Crystal	Case	Method	Remark	Result
an isolated pair of neutral Mg and Bi atoms	lowest electronic state found, head-on collision, by centre-of-mass energy	scalar-relativistic r2SCAN	not checked against measurements	distance of closest approach (at 300 eV) 0.818 Å; distance of closest approach (at 1000 eV) 0.570 Å; distance of closest approach (at 3000 eV) 0.3941 Å
isolated system of one neutral copper atom and one neutral arsenic atom	lowest electronic state found, head-on collision, by centre-of-mass energy	scalar-relativistic r2SCAN	not checked against measurements	distance of closest approach (at 1 eV) 1.678 Å; distance of closest approach (at 3 eV) 1.597 Å; distance of closest approach (at 10 eV) 1.435 Å; distance of closest approach (at 30 eV) 1.234 Å; distance of closest approach (at 100 eV) 0.996 Å; distance of closest approach (at 300 eV) 0.791 Å
isolated system of one neutral lanthanum atom and one neutral gold atom	lowest electronic state found, head-on collision, by centre-of-mass energy	scalar-relativistic MP2	not checked against measurements	distance of closest approach (at 1 eV) 1.997 Å; distance of closest approach (at 3 eV) 1.915 Å; distance of closest approach (at 10 eV) 1.746 Å; distance of closest approach (at 30 eV) 1.530 Å; distance of closest approach (at 100 eV) 1.267 Å; distance of closest approach (at 300 eV) 1.030 Å
isolated system of one neutral hydrogen atom and one neutral lead atom	lowest electronic state found, head-on collision, by centre-of-mass energy	scalar-relativistic LDA	not checked against measurements	distance of closest approach (at 300 eV) 0.3869 Å; distance of closest approach (at 1000 eV) 0.2305 Å; distance of closest approach (at 3000 eV) 0.1341 Å
isolated system of one neutral helium atom and one neutral argon atom	lowest electronic state found, head-on collision, by centre-of-mass energy	scalar-relativistic r2SCAN	this method missed its lab check on noble gases' repulsion below 80 eV	distance of closest approach (at 1 eV) 1.882 Å; distance of closest approach (at 3 eV) 1.579 Å; distance of closest approach (at 10 eV) 1.223 Å; distance of closest approach (at 30 eV) 0.859 Å; distance of closest approach (at 100 eV) 0.548 Å; distance of closest approach (at 300 eV) 0.3589 Å
an isolated pair of neutral F and Tl atoms	lowest electronic state found, head-on collision, by centre-of-mass energy	scalar-relativistic LDA	not checked against measurements; lacks spin-orbit coupling, which matters here	distance of closest approach (at 1 eV) 1.505 Å; distance of closest approach (at 3 eV) 1.462 Å; distance of closest approach (at 10 eV) 1.357 Å; distance of closest approach (at 30 eV) 1.197 Å; distance of closest approach (at 100 eV) 0.962 Å
an isolated pair of neutral C and Pt atoms	lowest electronic state found, head-on collision, by centre-of-mass energy	scalar-relativistic LDA	not checked against measurements; lacks spin-orbit coupling, which matters here	distance of closest approach (at 1 eV) 1.250 Å; distance of closest approach (at 3 eV) 1.222 Å; distance of closest approach (at 10 eV) 1.147 Å; distance of closest approach (at 30 eV) 1.022 Å; distance of closest approach (at 100 eV) 0.835 Å
isolated system of one neutral zinc atom and one neutral technetium atom	lowest electronic state found, head-on collision, by centre-of-mass energy	scalar-relativistic Hartree-Fock	not checked against measurements	distance of closest approach (at 3 eV) 2.037 Å; distance of closest approach (at 10 eV) 1.684 Å; distance of closest approach (at 30 eV) 1.384 Å; distance of closest approach (at 100 eV) 1.076 Å; distance of closest approach (at 300 eV) 0.828 Å; distance of closest approach (at 1000 eV) 0.610 Å
isolated system of one neutral hydrogen atom and one neutral titanium atom	lowest electronic state found, head-on collision, by centre-of-mass energy	scalar-relativistic ωB97M-V	not checked against measurements	distance of closest approach (at 1 eV) 1.169 Å; distance of closest approach (at 3 eV) 1.065 Å; distance of closest approach (at 10 eV) 0.863 Å; distance of closest approach (at 30 eV) 0.646 Å; distance of closest approach (at 100 eV) 0.438 Å; distance of closest approach (at 300 eV) 0.2785 Å
isolated system of one neutral aluminum atom and one neutral argon atom	lowest electronic state found, head-on collision, by centre-of-mass energy	scalar-relativistic LDA	not checked against measurements	distance of closest approach (at 1 eV) 2.107 Å; distance of closest approach (at 3 eV) 1.818 Å; distance of closest approach (at 10 eV) 1.505 Å; distance of closest approach (at 30 eV) 1.232 Å; distance of closest approach (at 100 eV) 0.913 Å; distance of closest approach (at 300 eV) 0.633 Å
isolated system of one neutral lithium atom and one neutral chromium atom	lowest electronic state found, head-on collision, by centre-of-mass energy	scalar-relativistic ωB97M-V	not checked against measurements	distance of closest approach (at 1000 eV) 0.2572 Å; distance of closest approach (at 3000 eV) 0.1443 Å
isolated system of one neutral zinc atom and one neutral rhenium atom	lowest electronic state found, head-on collision, by centre-of-mass energy	scalar-relativistic r2SCAN	not checked against measurements; lacks spin-orbit coupling, which matters here	distance of closest approach (at 1 eV) 2.078 Å; distance of closest approach (at 3 eV) 1.893 Å; distance of closest approach (at 10 eV) 1.632 Å; distance of closest approach (at 30 eV) 1.379 Å; distance of closest approach (at 100 eV) 1.105 Å
isolated system of one neutral technetium atom and one neutral iridium atom	lowest electronic state found, head-on collision, by centre-of-mass energy	scalar-relativistic CCSD(T)	not checked against measurements; lacks spin-orbit coupling, which matters here; less sure, as one determinant describes the pair poorly	distance of closest approach (at 1 eV) 1.714 Å; distance of closest approach (at 3 eV) 1.663 Å
isolated system of one neutral cadmium atom and one neutral hafnium atom	lowest electronic state found, head-on collision, by centre-of-mass energy	scalar-relativistic PBE0	not checked against measurements	distance of closest approach (at 300 eV) 0.962 Å; distance of closest approach (at 1000 eV) 0.727 Å; distance of closest approach (at 3000 eV) 0.535 Å
an isolated pair of neutral H and Ge atoms	lowest electronic state found, head-on collision, by centre-of-mass energy	scalar-relativistic ωB97M-V	not checked against measurements	distance of closest approach (at 1 eV) 1.085 Å; distance of closest approach (at 3 eV) 1.013 Å; distance of closest approach (at 10 eV) 0.864 Å; distance of closest approach (at 30 eV) 0.671 Å; distance of closest approach (at 100 eV) 0.4441 Å; distance of closest approach (at 300 eV) 0.2886 Å
an isolated pair of neutral F and Zn atoms	lowest electronic state found, head-on collision, by centre-of-mass energy	scalar-relativistic Hartree-Fock	not checked against measurements	distance of closest approach (at 1000 eV) 0.403 Å; distance of closest approach (at 3000 eV) 0.2607 Å
isolated system of one neutral copper atom and one neutral molybdenum atom	lowest electronic state found, head-on collision, by centre-of-mass energy	scalar-relativistic Hartree-Fock	not checked against measurements	distance of closest approach (at 3 eV) 1.952 Å; distance of closest approach (at 10 eV) 1.627 Å; distance of closest approach (at 30 eV) 1.332 Å; distance of closest approach (at 100 eV) 1.043 Å; distance of closest approach (at 300 eV) 0.813 Å; distance of closest approach (at 1000 eV) 0.605 Å
an isolated pair of neutral F and Pb atoms	lowest electronic state found, head-on collision, by centre-of-mass energy	scalar-relativistic CCSD(T)	not checked against measurements	distance of closest approach (at 300 eV) 0.746 Å; distance of closest approach (at 1000 eV) 0.524 Å; distance of closest approach (at 3000 eV) 0.3552 Å
isolated system of one neutral nitrogen atom and one neutral silicon atom	lowest electronic state found, head-on collision, by centre-of-mass energy	scalar-relativistic MP2	not checked against measurements	distance of closest approach (at 1000 eV) 0.3051 Å
isolated system of one neutral lithium atom and one neutral gallium atom	lowest electronic state found, head-on collision, by centre-of-mass energy	scalar-relativistic r2SCAN	not checked against measurements	distance of closest approach (at 1 eV) 1.742 Å; distance of closest approach (at 3 eV) 1.503 Å; distance of closest approach (at 10 eV) 1.181 Å; distance of closest approach (at 30 eV) 0.897 Å; distance of closest approach (at 100 eV) 0.645 Å; distance of closest approach (at 300 eV) 0.4409 Å
isolated system of one neutral technetium atom and one neutral rhodium atom	lowest electronic state found, head-on collision, by centre-of-mass energy	scalar-relativistic Hartree-Fock	not checked against measurements	distance of closest approach (at 10 eV) 1.662 Å; distance of closest approach (at 30 eV) 1.383 Å; distance of closest approach (at 100 eV) 1.130 Å; distance of closest approach (at 300 eV) 0.911 Å; distance of closest approach (at 1000 eV) 0.688 Å; distance of closest approach (at 3000 eV) 0.488 Å
isolated system of one neutral vanadium atom and one neutral technetium atom	lowest electronic state found, head-on collision, by centre-of-mass energy	scalar-relativistic MP2	not checked against measurements	distance of closest approach (at 100 eV) 0.983 Å; distance of closest approach (at 300 eV) 0.793 Å; distance of closest approach (at 1000 eV) 0.588 Å; distance of closest approach (at 3000 eV) 0.4061 Å
isolated system of one neutral germanium atom and one neutral cesium atom	lowest electronic state found, head-on collision, by centre-of-mass energy	scalar-relativistic Hartree-Fock	not checked against measurements	distance of closest approach (at 1000 eV) 0.668 Å; distance of closest approach (at 3000 eV) 0.4711 Å
isolated system of one neutral copper atom and one neutral iodine atom	lowest electronic state found, head-on collision, by centre-of-mass energy	scalar-relativistic r2SCAN	not checked against measurements	distance of closest approach (at 1000 eV) 0.636 Å; distance of closest approach (at 3000 eV) 0.4566 Å